Calculated properties

With optB88-vdW//r2SCAN+rVV10, we obtain for the reaction AlMe3 → C3H8Al* + H* (by C-H scission; AlMe3 = trimethylaluminium) at a full inhibitor layer of (dimethylamino)trimethylsilane (bound by SiMe3(NMe2) → SiC5H14N* + ½ H2; 1.9 per nm²) on bare Ru(0001) surface (in-plane cell area 1.57 nm²) (remark: not checked against measurements; the inhibitors move aside, over an unknown barrier) an energy change of reaction from isolated reactants to adsorbed products of -1.56 eV.
Calculations on the reaction Si2H6(g) + Cl* → SiH3* + SiH3Cl(g) (exchange with a surface group; the two bonds swap partners) at a surface Si atom on (111)-oriented Si surface capped with Cl atoms (A_cell = 1.15 nm²) with rev-vdW-DF2//r2SCAN+rVV10 (remark: not checked against measurements) yield a reaction energy from separated reactants to separated products of -0.28 eV.
With r2SCAN+rVV10//rev-vdW-DF2, we obtain for the reaction CF3C(O)2CHC(CF3)O* → hfac* + O* on Rh(111) (hfac: hexafluoroacetylacetonate) (remark: not checked against measurements; the slab's lower magnetic state isn't used) a ΔE_rxn (species adsorbed separately) of -0.87 eV.
Calculations on the reaction Al(CH₃)₃Cl* + Ir(CO)₃* → Ir(CH₃)(CO)₃* + Al(CH₃)₂Cl* on the Al/Ir-terminated IrAl(110) surface with r2SCAN+rVV10//rev-vdW-DF2 (remark: this method puts whole depositions too far uphill) yield a ΔE_rxn (species adsorbed separately) of -0.93 eV.